Task: estimate the r2SCAN result for FeAgO4 [I-4] (remark: doubtful).
Answer: minimum first-shell distance around Fe 1.640 Å and longest Fe bond length in the first coordination shell 1.640 Å

Q: What does r2SCAN give for FeTi2Si2 [C2/m]?
A: The minimum first-shell distance around Fe is 2.189 Å and the longest Fe bond length in the first coordination shell is 2.310 Å.